{"compound": "TiF* + H* → Ti* + HF* on Ti5Si3(0001) (mixed Si/Ti termination)", "method": "rev-vdW-DF2", "remark": "this method missed its lab check; the program warned about an electronic state", "activation barrier from the separately adsorbed reactants [eV]": 3.15}
{"compound": "reaction IrCl3* + B* → IrCl2* + BCl* on Ir(111) precovered with 21.3 B per nm²", "system": "A = 1.03 nm²", "method": "RPBE//rev-vdW-DF2", "remark": "the surface itself rearranges; it may split as it lands; the saddle has no imaginary mode on a rigid slab; the layer rearranges into a higher form than its reference, and a lower one may exist; the search may have missed a lower arrangement of the layer; the barrier may be too low, as DFT didn't follow the whole path; the top lies below the separated reactants or products", "activation barrier from the separately adsorbed reactants [eV]": -0.11}
{"compound": "the reaction ZrF* + H* → Zr* + HF* on Al-terminated D023-ZrAl3(110)", "method": "r2SCAN+rVV10//rev-vdW-DF2", "remark": "the same calculation in rev-vdW-DF2 missed its lab check; the saddle is only one stage's, and another may be higher; DFT didn't follow the whole path", "activation barrier from the separately adsorbed reactants [eV]": 2.70}
{"compound": "the reaction Ru(C6H6)(tmm)* + O* → Ru(CH2C(CH)CH2)(C6H6)* + OH* on Ru(0001) precovered with 10.1 O per nm²", "system": "1.59 nm² cell, tmm: trimethylenemethane", "method": "optB88-vdW//rev-vdW-DF2", "remark": "the same calculation in rev-vdW-DF2 missed its lab check on clean surfaces' barriers", "activation barrier from the separately adsorbed reactants [eV]": 1.06}
{"compound": "RuCl* + H* → Ru* + HCl* on RuAl(110) (mixed Al/Ru termination)", "method": "optB88-vdW//rev-vdW-DF2", "remark": "the same calculation in rev-vdW-DF2 missed its lab check; the path's real top is probably higher; probably too high; only an estimate, as no saddle converged", "activation barrier from the separately adsorbed reactants [eV]": 2.35}
{"compound": "reaction HfCp(NH)* + H* → Hf(NH)* + CpH* on Hf/N-terminated HfN(100)", "method": "optB88-vdW//rev-vdW-DF2", "remark": "the same calculation in rev-vdW-DF2 missed its lab check; the saddle is only one stage's, and another may be higher; DFT didn't follow the whole path", "activation barrier from the separately adsorbed reactants [eV]": 1.88}
{"compound": "the reaction Si3H8* + F* → SiH3SiH2SiH2* + HF* on Si-terminated NbSi2(10-12) precovered with 16.3 F per nm²", "system": "1.53 nm² cell", "method": "r2SCAN+rVV10//rev-vdW-DF2", "remark": "the same calculation in rev-vdW-DF2 missed its lab check on clean surfaces' barriers; the surface itself rearranges; the layer rearranges into a lower form than its reference; it may split as it lands; the layer rearranges into a higher form than its reference, and a lower one may exist; the layer has a lower arrangement that the search missed; may include a further rebuilding of the surface", "activation barrier from the separately adsorbed reactants [eV]": 1.86}
{"compound": "the reaction MoF6* + Al* → MoF5* + AlF* on Mo(110) precovered with 14.3 Al per nm²", "system": "1.12 nm² cell", "method": "optB88-vdW//rev-vdW-DF2", "remark": "the same calculation in rev-vdW-DF2 missed its lab check on clean surfaces' barriers; an adsorbed state may be short-lived; the path may rise further; only an estimate, as no saddle converged", "activation barrier from the separately adsorbed reactants [eV]": 0.36}
{"compound": "the reaction SiH4* + I* → SiH3* + HI* on Mo/Si-terminated tetragonal MoSi2(110)", "method": "optB88-vdW//rev-vdW-DF2", "remark": "the same calculation in rev-vdW-DF2 missed its lab check", "activation barrier from the separately adsorbed reactants [eV]": 1.58}
{"compound": "elementary step WO2(C2H5)Cl* + H* → WO2Cl* + C2H6* on W(110)", "method": "RPBE//rev-vdW-DF2", "activation barrier from the separately adsorbed reactants [eV]": 1.79}
{"compound": "Co(acac)3* + O* → Co(acac)2* + CH3C(O)2CHC(CH3)O* on Co(0001)", "system": "acac: acetylacetonate", "method": "rev-vdW-DF2", "remark": "this method missed its lab check; the barrier may be far too high, as the path may not begin at the reactant's lowest pose; DFT didn't follow the whole path", "activation barrier from the separately adsorbed reactants [eV]": 1.83}
{"compound": "the reaction Cu(dmap)2* + H* → Cu(dmap)* + Hdmap* on Al/Cu-terminated η2-CuAl(001) (axes b < c < a)", "system": "Hdmap: 1-dimethylamino-2-propanol, dmap: 1-dimethylamino-2-propoxide", "method": "optB88-vdW//rev-vdW-DF2", "remark": "the same calculation in rev-vdW-DF2 missed its lab check", "activation barrier from the separately adsorbed reactants [eV]": 2.07}
{"compound": "the reaction IrF2* + H* → IrF* + HF* on Si-terminated IrSi(011) (axes b < a < c) precovered with 10.2 F per nm²", "system": "1.57 nm² cell", "method": "rev-vdW-DF2", "remark": "this method missed its lab check on clean surfaces' barriers; the surface itself rearranges; the layer rearranges into a lower form than its reference; an adsorbed state may be short-lived; the layer has a lower arrangement that the search missed; the search may have missed a lower arrangement of the layer; may include a further rebuilding of the surface; the top lies below the separated reactants or products", "activation barrier from the separately adsorbed reactants [eV]": 0.63}
{"compound": "elementary step WCl5(ads) + Si(ads) → WCl4(ads) + SiCl(ads) on Si-terminated tetragonal WSi2(112) at a precoverage of 14.5 Si nm⁻²", "system": "A = 1.24 nm²", "method": "RPBE//rev-vdW-DF2", "remark": "the barrier may be too high, as the path starts above the reactants' lowest state; the surface itself rearranges; the search may have missed a lower arrangement of the layer; the path may rise further; only an estimate, as no saddle converged; further bonds break past the saddle", "activation barrier from the separately adsorbed reactants [eV]": 1.86}
{"compound": "the reaction CHCHCHCCHCH* + O* → CHCHCCHCHC* + OH* on Rh(100)", "method": "optB88-vdW//rev-vdW-DF2", "remark": "the same calculation in rev-vdW-DF2 missed its lab check", "activation barrier from the separately adsorbed reactants [eV]": 0.69}
{"compound": "reaction CuI* + H* → Cu* + HI* on Al/Cu-terminated θ-CuAl2(101)", "method": "r2SCAN+rVV10//rev-vdW-DF2", "remark": "the same calculation in rev-vdW-DF2 missed its lab check; only an estimate, as no saddle converged", "activation barrier from the separately adsorbed reactants [eV]": 1.98}
{"compound": "the reaction Ti(N(CH3)2)2Cl2* + SiH3* → Ti(N(CH3)2)2Cl* + SiH3Cl* on Si-terminated C49-TiSi2(021) (axes a < c < b)", "method": "optB88-vdW//rev-vdW-DF2", "remark": "the same calculation in rev-vdW-DF2 missed its lab check", "activation barrier from the separately adsorbed reactants [eV]": 1.07}
{"compound": "AlH(CH3)2 + Ti(CH3)Cl3 → AlH(CH3)2Cl + Ti(CH3)Cl2 reaction with all species adsorbed on Al-terminated Al3Ti(110)", "method": "rev-vdW-DF2", "remark": "this method missed its lab check", "activation barrier from the separately adsorbed reactants [eV]": 0.50}
{"compound": "reaction Co(acac)2* + H* → Co(acac)* + Hacac* on Si-terminated CoSi2(111) precovered with 8.1 H per nm²", "system": "1.49 nm² cell, Hacac: acetylacetone (enol), acac: acetylacetonate", "method": "RPBE//rev-vdW-DF2", "remark": "the layer has a lower arrangement that the search missed; the barrier may be too high, as the path starts above the reactants' lowest state; DFT didn't follow the whole path", "activation barrier from the separately adsorbed reactants [eV]": 1.01}
{"compound": "reaction TiI4* + Al* → TiI3* + AlI* on Al-terminated γ-TiAl(110) precovered with 17.5 Al per nm²", "system": "A = 1.37 nm²", "method": "r2SCAN+rVV10//rev-vdW-DF2", "remark": "the same calculation in rev-vdW-DF2 missed its lab check on clean surfaces' barriers; the energy of spin polarization is rev-vdW-DF2's; an adsorbed state may be short-lived; it may split as it lands; the slab's lower magnetic state isn't used", "activation barrier from the separately adsorbed reactants [eV]": 0.22}
{"compound": "reaction HfCp2Cl2* + H* → HfCpCl2* + CpH* on Si-terminated HfSi(210) (axes b < c < a)", "method": "rev-vdW-DF2", "remark": "this method missed its lab check; the path may rise further; a lower path, on which other bonds change too, may exist; only an estimate, as no saddle converged", "activation barrier from the separately adsorbed reactants [eV]": 1.42}
{"compound": "reaction Ni(tmeda)Cl2* + Al(N(CH3)2)2* → Ni(tmeda)Cl* + Al(N(CH3)2)2Cl* on Al-terminated Ni2Al3(10-11)", "system": "tmeda: tetramethylethylenediamine", "method": "optB88-vdW//rev-vdW-DF2", "remark": "the same calculation in rev-vdW-DF2 missed its lab check", "activation barrier from the separately adsorbed reactants [eV]": 0.43}
{"compound": "NH_ads + O_ads -> OH_ads + N_ads on NiAl(100) (Al-terminated)", "method": "rev-vdW-DF2", "remark": "this method missed its lab check", "activation barrier from the separately adsorbed reactants [eV]": 1.16}
{"compound": "elementary step CHCHCHCCH* + O* → CHCCHCHC* + OH* on Cu(111)", "method": "RPBE//rev-vdW-DF2", "activation barrier from the separately adsorbed reactants [eV]": 1.02}